Computed values

According to scalar-relativistic r2SCAN, a single gas-phase pair of neutral Cu atoms (lowest electronic state found) has an E_HOMO at R = 1.2 Å of -3.85 eV, an E_HOMO at R = 1.3 Å of -3.58 eV, an E_HOMO at R = 1.4 Å of -3.70 eV, an E_HOMO at R = 1.5 Å of -3.89 eV, an E_HOMO at R = 1.6 Å of -4.09 eV and an E_HOMO at R = 1.8 Å of -4.40 eV.
According to scalar-relativistic r2SCAN, the strontium–tungsten neutral-atom pair in isolation (lowest electronic state found) has an E_HOMO at R = 2.4 Å of -2.63 eV, an E_HOMO at R = 2.6 Å of -3.28 eV and an E_HOMO at R = 2.8 Å of -3.33 eV.
According to scalar-relativistic r2SCAN, the carbon–ruthenium neutral-atom pair in isolation (lowest electronic state found) has an E_HOMO at R = 1 Å of -3.41 eV, an E_HOMO at R = 1.1 Å of -3.39 eV, an E_HOMO at R = 1.2 Å of -3.43 eV, an E_HOMO at R = 1.3 Å of -3.50 eV and an E_HOMO at R = 1.4 Å of -3.60 eV.
At the scalar-relativistic r2SCAN level, the nickel–selenium neutral-atom pair in isolation (lowest electronic state found) shows an E_HOMO at R = 0.6 Å of -6.28 eV, an E_HOMO at R = 0.7 Å of -6.08 eV, an E_HOMO at R = 0.8 Å of -6.52 eV, an E_HOMO at R = 0.9 Å of -5.88 eV, an E_HOMO at R = 1 Å of -5.39 eV and an E_HOMO at R = 1.1 Å of -4.95 eV.
At the scalar-relativistic r2SCAN level, the sodium–cobalt neutral-atom pair in isolation (lowest electronic state found) shows an E_HOMO at R = 0.45 Å of -7.46 eV, an E_HOMO at R = 0.5 Å of -7.61 eV, an E_HOMO at R = 0.6 Å of -6.65 eV, an E_HOMO at R = 0.7 Å of -6.07 eV, an E_HOMO at R = 0.8 Å of -5.24 eV and an E_HOMO at R = 0.9 Å of -4.18 eV.
At the scalar-relativistic r2SCAN level, an isolated pair of neutral Ar and Sb atoms (lowest electronic state found) shows an E_HOMO at R = 1.2 Å of -3.36 eV, an E_HOMO at R = 1.3 Å of -3.36 eV, an E_HOMO at R = 1.4 Å of -3.38 eV, an E_HOMO at R = 1.5 Å of -3.43 eV, an E_HOMO at R = 1.6 Å of -3.49 eV and an E_HOMO at R = 1.8 Å of -3.63 eV.
According to scalar-relativistic r2SCAN, the fluorine–ruthenium neutral-atom pair in isolation (lowest electronic state found) has an E_HOMO at R = 0.2 Å of -4.81 eV, an E_HOMO at R = 0.25 Å of -4.63 eV, an E_HOMO at R = 0.3 Å of -4.51 eV, an E_HOMO at R = 0.35 Å of -4.60 eV, an E_HOMO at R = 0.4 Å of -4.82 eV and an E_HOMO at R = 0.45 Å of -5.03 eV.
At the scalar-relativistic r2SCAN level, the arsenic–technetium neutral-atom pair in isolation (lowest electronic state found) shows an E_HOMO at R = 0.7 Å of -4.08 eV, an E_HOMO at R = 0.8 Å of -4.03 eV, an E_HOMO at R = 0.9 Å of -3.97 eV, an E_HOMO at R = 1 Å of -3.94 eV, an E_HOMO at R = 1.1 Å of -3.73 eV and an E_HOMO at R = 1.2 Å of -3.62 eV.
At the scalar-relativistic r2SCAN level, the carbon–iron neutral-atom pair in isolation (lowest electronic state found) shows an E_HOMO at R = 1.4 Å of -4.94 eV.
At the scalar-relativistic r2SCAN level, the calcium–iridium neutral-atom pair in isolation (lowest electronic state found) shows an E_HOMO at R = 0.3 Å of -4.56 eV, an E_HOMO at R = 0.35 Å of -4.50 eV, an E_HOMO at R = 0.4 Å of -4.21 eV, an E_HOMO at R = 0.45 Å of -2.53 eV, an E_HOMO at R = 0.5 Å of -2.02 eV and an E_HOMO at R = 0.6 Å of -1.89 eV.
According to scalar-relativistic r2SCAN, the helium–molybdenum neutral-atom pair in isolation (lowest electronic state found) has an E_HOMO at R = 0.7 Å of -4.11 eV, an E_HOMO at R = 0.8 Å of -4.13 eV, an E_HOMO at R = 0.9 Å of -3.52 eV, an E_HOMO at R = 1 Å of -3.32 eV, an E_HOMO at R = 1.1 Å of -3.13 eV and an E_HOMO at R = 1.2 Å of -2.96 eV.
According to scalar-relativistic r2SCAN, the copper–indium neutral-atom pair in isolation (lowest electronic state found) has an E_HOMO at R = 2.2 Å of -4.54 eV.
At the scalar-relativistic r2SCAN level, an isolated pair of neutral W and Ir atoms (lowest electronic state found) shows an E_HOMO at R = 1.6 Å of -3.73 eV, an E_HOMO at R = 1.8 Å of -4.04 eV and an E_HOMO at R = 2 Å of -4.31 eV.
According to scalar-relativistic r2SCAN, the technetium–lutetium neutral-atom pair in isolation (lowest electronic state found) has an E_HOMO at R = 0.35 Å of -4.37 eV, an E_HOMO at R = 0.4 Å of -2.27 eV, an E_HOMO at R = 0.45 Å of -3.28 eV, an E_HOMO at R = 0.5 Å of -4.05 eV, an E_HOMO at R = 0.6 Å of -4.36 eV and an E_HOMO at R = 0.7 Å of -4.85 eV.
At the scalar-relativistic r2SCAN level, an isolated pair of neutral Au and Bi atoms (lowest electronic state found) shows an E_HOMO at R = 1 Å of -6.69 eV, an E_HOMO at R = 1.1 Å of -6.37 eV, an E_HOMO at R = 1.2 Å of -5.65 eV, an E_HOMO at R = 1.3 Å of -5.04 eV, an E_HOMO at R = 1.4 Å of -5.27 eV and an E_HOMO at R = 1.5 Å of -5.52 eV.
At the scalar-relativistic r2SCAN level, the neon–cesium neutral-atom pair in isolation (lowest electronic state found) shows an E_HOMO at R = 1.2 Å of -2.31 eV, an E_HOMO at R = 1.3 Å of -2.31 eV, an E_HOMO at R = 1.4 Å of -2.30 eV, an E_HOMO at R = 1.5 Å of -2.28 eV, an E_HOMO at R = 1.6 Å of -2.26 eV and an E_HOMO at R = 1.8 Å of -2.22 eV.
According to scalar-relativistic r2SCAN, the beryllium–gallium neutral-atom pair in isolation (lowest electronic state found) has an E_HOMO at R = 0.1 Å of -7.09 eV, an E_HOMO at R = 0.125 Å of -6.95 eV, an E_HOMO at R = 0.15 Å of -6.74 eV, an E_HOMO at R = 0.2 Å of -6.44 eV, an E_HOMO at R = 0.25 Å of -6.35 eV and an E_HOMO at R = 0.3 Å of -6.34 eV.
At the scalar-relativistic r2SCAN level, the rubidium–hafnium neutral-atom pair in isolation (lowest electronic state found) shows an E_HOMO at R = 2.4 Å of -2.45 eV, an E_HOMO at R = 2.6 Å of -2.34 eV, an E_HOMO at R = 2.8 Å of -2.24 eV and an E_HOMO at R = 3 Å of -2.14 eV.
At the scalar-relativistic r2SCAN level, an isolated pair of neutral Ge and Sb atoms (lowest electronic state found) shows an E_HOMO at R = 1.3 Å of -4.21 eV, an E_HOMO at R = 1.4 Å of -4.65 eV, an E_HOMO at R = 1.5 Å of -5.06 eV, an E_HOMO at R = 1.6 Å of -5.42 eV, an E_HOMO at R = 1.8 Å of -6.01 eV and an E_HOMO at R = 2 Å of -6.13 eV.
According to scalar-relativistic r2SCAN, the carbon–cobalt neutral-atom pair in isolation (lowest electronic state found) has an E_HOMO at R = 0.1 Å of -5.54 eV, an E_HOMO at R = 0.125 Å of -5.46 eV, an E_HOMO at R = 0.15 Å of -5.35 eV, an E_HOMO at R = 0.2 Å of -5.00 eV, an E_HOMO at R = 0.25 Å of -4.55 eV and an E_HOMO at R = 0.3 Å of -4.60 eV.
According to scalar-relativistic r2SCAN, the xenon–lead neutral-atom pair in isolation (lowest electronic state found) has an E_HOMO at R = 0.4 Å of -4.89 eV, an E_HOMO at R = 0.45 Å of -4.96 eV, an E_HOMO at R = 0.5 Å of -4.77 eV, an E_HOMO at R = 0.6 Å of -5.12 eV, an E_HOMO at R = 0.7 Å of -2.24 eV and an E_HOMO at R = 0.8 Å of -3.29 eV.
At the scalar-relativistic r2SCAN level, the scandium–krypton neutral-atom pair in isolation (lowest electronic state found) shows an E_HOMO at R = 0.25 Å of -1.59 eV, an E_HOMO at R = 0.3 Å of -2.33 eV, an E_HOMO at R = 0.35 Å of -2.58 eV, an E_HOMO at R = 0.4 Å of -3.13 eV, an E_HOMO at R = 0.45 Å of -3.06 eV and an E_HOMO at R = 0.5 Å of -2.97 eV.
At the scalar-relativistic r2SCAN level, the hydrogen–antimony neutral-atom pair in isolation (lowest electronic state found) shows an E_HOMO at R = 0.25 Å of -5.82 eV, an E_HOMO at R = 0.3 Å of -5.92 eV, an E_HOMO at R = 0.35 Å of -5.96 eV, an E_HOMO at R = 0.4 Å of -5.97 eV, an E_HOMO at R = 0.45 Å of -5.96 eV and an E_HOMO at R = 0.5 Å of -5.97 eV.
At the scalar-relativistic r2SCAN level, the calcium–cobalt neutral-atom pair in isolation (lowest electronic state found) shows an E_HOMO at R = 1.1 Å of -3.12 eV, an E_HOMO at R = 1.2 Å of -3.04 eV, an E_HOMO at R = 1.3 Å of -3.00 eV, an E_HOMO at R = 1.4 Å of -3.02 eV, an E_HOMO at R = 1.5 Å of -3.12 eV and an E_HOMO at R = 1.6 Å of -3.00 eV.
At the scalar-relativistic r2SCAN level, the sulfur–iron neutral-atom pair in isolation (lowest electronic state found) shows an E_HOMO at R = 1.1 Å of -5.12 eV, an E_HOMO at R = 1.2 Å of -4.81 eV, an E_HOMO at R = 1.3 Å of -4.74 eV, an E_HOMO at R = 1.4 Å of -4.77 eV, an E_HOMO at R = 1.5 Å of -4.87 eV and an E_HOMO at R = 1.6 Å of -4.90 eV.
According to scalar-relativistic r2SCAN, the ruthenium–lead neutral-atom pair in isolation (lowest electronic state found) has an E_HOMO at R = 0.9 Å of -5.04 eV, an E_HOMO at R = 1 Å of -4.51 eV, an E_HOMO at R = 1.1 Å of -4.87 eV, an E_HOMO at R = 1.2 Å of -4.52 eV, an E_HOMO at R = 1.3 Å of -4.29 eV and an E_HOMO at R = 1.4 Å of -4.06 eV.
According to scalar-relativistic r2SCAN, the aluminum–cadmium neutral-atom pair in isolation (lowest electronic state found) has an E_HOMO at R = 1.8 Å of -4.30 eV, an E_HOMO at R = 2 Å of -4.10 eV, an E_HOMO at R = 2.2 Å of -3.91 eV, an E_HOMO at R = 2.4 Å of -3.74 eV and an E_HOMO at R = 2.6 Å of -3.61 eV.
At the scalar-relativistic r2SCAN level, the arsenic–osmium neutral-atom pair in isolation (lowest electronic state found) shows an E_HOMO at R = 0.35 Å of -3.12 eV, an E_HOMO at R = 0.4 Å of -3.74 eV, an E_HOMO at R = 0.45 Å of -3.99 eV, an E_HOMO at R = 0.5 Å of -3.39 eV, an E_HOMO at R = 0.6 Å of -3.02 eV and an E_HOMO at R = 0.7 Å of -3.22 eV.
At the scalar-relativistic r2SCAN level, the hydrogen–xenon neutral-atom pair in isolation (lowest electronic state found) shows an E_HOMO at R = 2 Å of -5.09 eV, an E_HOMO at R = 2.2 Å of -5.82 eV, an E_HOMO at R = 2.4 Å of -6.42 eV, an E_HOMO at R = 2.6 Å of -6.89 eV and an E_HOMO at R = 2.8 Å of -7.24 eV.
According to scalar-relativistic r2SCAN, an isolated pair of neutral Os and Bi atoms (lowest electronic state found) has an E_HOMO at R = 1 Å of -4.28 eV, an E_HOMO at R = 1.1 Å of -4.50 eV, an E_HOMO at R = 1.2 Å of -4.23 eV, an E_HOMO at R = 1.3 Å of -3.89 eV, an E_HOMO at R = 1.4 Å of -4.09 eV and an E_HOMO at R = 1.5 Å of -4.90 eV.
According to scalar-relativistic r2SCAN, an isolated pair of neutral Kr and Ru atoms (lowest electronic state found) has an E_HOMO at R = 0.3 Å of -4.71 eV, an E_HOMO at R = 0.4 Å of -1.07 eV, an E_HOMO at R = 0.45 Å of -5.74 eV, an E_HOMO at R = 0.5 Å of -6.59 eV, an E_HOMO at R = 0.6 Å of -5.89 eV and an E_HOMO at R = 0.7 Å of -6.12 eV.
According to scalar-relativistic r2SCAN, the sodium–antimony neutral-atom pair in isolation (lowest electronic state found) has an E_HOMO at R = 0.2 Å of -1.43 eV, an E_HOMO at R = 0.25 Å of -1.78 eV, an E_HOMO at R = 0.3 Å of -3.36 eV, an E_HOMO at R = 0.35 Å of -5.88 eV, an E_HOMO at R = 0.4 Å of -5.97 eV and an E_HOMO at R = 0.45 Å of -5.46 eV.